First-principles data

- hydroxylated m-ZrO2(-111) at a bridging OH coverage of 4.5 nm⁻², C atom (bonded to H, 2 C and Co; one of 5 alike) of intact adsorbed CoCp(CO)2, coverage 0.75 × 10¹⁴ cm⁻²: r2SCAN ΔSCF on r2SCAN+rVV10 geometries (remark: its lab check passed, but had no case like this) core-level C 1s binding energy (from the vacuum level of the adsorbate-free surface, calibrated to one measured line) 290.42 eV